{"compound": "YScAgCu", "system": "(110) film, about 10 Å thick", "method": "MGGAC", "WF [eV]": 3.48}